* clean Si(001)-(2×1) with rebonded SB steps, reaction SiH3Cl(g) → SiH2Cl* + H* (dissociative adsorption) at the two atoms of the upper terrace's last dimer (bare Si and bare Si), cell cross-section 4.73 nm² parallel to the surface: HSE06-D3(BJ)//r2SCAN+rVV10 (remark: r2SCAN+rVV10 missed its lab check on barriers; the steps were kept buckled, though a level form with spins is lower in some methods) forward reaction barrier from the adsorbed state 0.09 eV, transition-state energy relative to the separated reactants -0.43 eV, reverse activation barrier Ea(rev) 1.87 eV, overall activation energy, largest rise from any state to a later one 0.09 eV
* NH2/NH-terminated amorphous Si3N4 (4.3 NH2/nm², 4.3 NH/nm²), reaction [C5H7O2]* + Hf(OiPr)4 → OiPr* + [C5H7O2]Hf(OiPr)3 (Hf(OiPr)4 = tetraisopropoxohafnium) at a full inhibitor layer of acetylacetone (enol) (bound by Hacac + NH2* → C5H7O2* + NH3; 3.4 per nm²), cell footprint 1.16 nm²: rev-vdW-DF2//r2SCAN+rVV10 (remark: not checked against measurements; crowded by its periodic images; from a constrained structure, not a true saddle; its edge-sharing tetrahedra may be unusually reactive; one patch of a glass that a learned potential made; the slab has a lower form) transition-state energy relative to the adsorbed state 5.71 eV
* clean Si(001)-2×1 terminated by a monolayer of Ge, reaction S (adatom) + Ge (top layer) → S (top layer) + Ge (adatom) (an adatom's exchange into the top layer), cell cross-section 2.36 nm² parallel to the surface: HSE06-D3(BJ)//r2SCAN+rVV10 (remark: not checked against measurements; a spin crossing wasn't calculated; its electronic state is in doubt) forward activation energy 1.14 eV, reverse activation barrier Ea(rev) 1.52 eV
* amorphous Al2O3 with 7.2 OH/nm², reaction [C6H6N]* + MoOCl4 → Cl* + [C6H6N]MoOCl3 at a full inhibitor layer of aniline (bound by aniline + OH* → C6H6N* + H2O; 4.5 per nm²), cell footprint 1.11 nm²: rev-vdW-DF2//r2SCAN+rVV10 (remark: not checked against measurements; a higher saddle may lie on the way; from a constrained structure, not a true saddle; one patch of a glass that a learned potential made; the adsorbed precursor is ionized, so this holds only at about one per cell; the constraint may raise the top; the slab has a lower form) transition-state energy relative to the adsorbed state 3.74 eV
* amorphous SiO2 with an OH coverage of 4.1 nm⁻², etch step (*O)3Si(OH) + HF(g) → (*O)2SiF(OH) + *OH (HF breaking the Si-O back bond), initial Si site coordination: 4 O at 1.59/1.61/1.64/1.65 Å, A_cell = 1.45 nm²: ωB97M-V//r2SCAN+rVV10 with a CCSD(T) cluster correction (remark: r2SCAN+rVV10 missed its lab check on barriers; a higher saddle may lie on the way; one patch of a glass that a learned potential made; one site of one small amorphous model; the surface is metastable, as it has a lower form) intrinsic barrier from the adsorbed state 1.47 eV, transition-state energy relative to the separated reactants 0.87 eV, barrier height for the reverse reaction 0.98 eV
* clean Cu(111), reaction iPrOH → OiPr* + H* (by O-H scission; iPrOH = isopropanol), cell footprint 0.88 nm²: r2SCAN+rVV10 (remark: this method missed its lab check on barriers) transition-state energy relative to the adsorbed state 1.05 eV, transition-state energy relative to the separated reactants 0.34 eV
* otherwise clean Si0.5Ge0.5(001)-2×1, strained to the lattice of Si (−2.0%), reaction SiH2CH3* → SiH2* + CH3* (decomposition of an adsorbed fragment; the group's CH3 moves to a surface Si atom that is three or more bonds from its site, and its Si atom bonds to a surface Ge atom that is two bonds from its site) at the two atoms of one dimer (Si-SiH2CH3 and Si-H), 2.36 nm² cell: HSE06-D3(BJ)//r2SCAN+rVV10 (remark: r2SCAN+rVV10 missed its lab check on barriers; a state with two lone dangling bonds may have a lower, spin-polarized form; one random arrangement of the alloy) Ea from the start of the path 1.31 eV, reverse activation barrier Ea(rev) 1.39 eV
* bare GaAs film surface, (110) orientation, reaction HfCl4 → HfCl3* + Cl* (dissociative adsorption), cell cross-section 1.35 nm² parallel to the surface: rev-vdW-DF2//r2SCAN+rVV10 (remark: r2SCAN+rVV10 missed its lab check on barriers) forward reaction barrier from the adsorbed state 0.42 eV, transition-state energy relative to the separated reactants -0.46 eV, reverse barrier from an intermediate 0.31 eV, overall activation energy, largest rise from any state to a later one 0.42 eV
* Ge(100)-(2×1) with OH-Ge-Ge-H dimers, all oriented the same way along the row, reaction O-H* + MoO2Cl2 → O-MoO2Cl* + HCl (first ligand exchange), cell cross-section 1.28 nm² parallel to the surface: r2SCAN+rVV10 (remark: this method missed its lab check on barriers) forward reaction barrier from the adsorbed state 0.68 eV, transition-state energy relative to the separated reactants -0.50 eV, ΔE‡_rev (adsorbed products) 0.15 eV, overall reaction barrier, maximum energy rise from any state to a subsequent state, including product desorption 0.77 eV
* amorphous HfO2 with 6.7 OH/nm², reaction Si(nBu)(OH)3 → C4H11O3Si* + H* (by O-H scission; Si(nBu)(OH)3 = butyltrihydroxysilane), cell footprint 1.19 nm²: r2SCAN+rVV10 (remark: this method missed its lab check on barriers; one patch of a glass that a learned potential made; other bonds change too) transition-state energy relative to the adsorbed state 0.25 eV, transition-state energy relative to the separated reactants -1.71 eV
* hydrogen-covered InN(0001), reaction GaH(g) + H* → GaH2* (insertion in a surface bond) at a surface In atom, 0.75 ML H coverage, 1.30 nm² surface cell: rev-vdW-DF2//r2SCAN+rVV10 (remark: not checked against measurements) forward reaction barrier from the adsorbed state 0.85 eV, transition-state energy relative to the separated reactants -1.32 eV, reverse activation barrier Ea(rev) -0.03 eV, overall activation energy, largest rise from any state to a later one 0.88 eV
* otherwise bare AlN(10-10), reaction NH3(g) + H* → NH2* + H2(g) (exchange with a surface group; the molecule's H atom bonds to the surface group's H atom, and the rest of the molecule stays on the surface) at a surface Al atom, cell cross-section 1.23 nm² parallel to the surface: RPBE//r2SCAN+rVV10 (remark: not checked against measurements; a higher saddle may lie on the way; the barrier may be largely the molecule's release from another site; the saddle covers only a later part of the step; the saddle may be that of another motion) forward reaction barrier from the adsorbed state 0.95 eV, transition-state energy relative to the separated reactants -0.54 eV, ΔE‡_rev (adsorbed products) 0.03 eV, overall reaction barrier, maximum energy rise from any state to a subsequent state, including product desorption 0.96 eV
* pristine (100) surface of TiN, reaction thiophene → C4H3S* + H* (by C-H scission, on the surface's metal atoms), cell footprint 1.16 nm²: optB88-vdW//r2SCAN+rVV10 (remark: r2SCAN+rVV10 missed its lab check on barriers) transition-state energy relative to the adsorbed state 1.72 eV, transition-state energy relative to the separated reactants 0.66 eV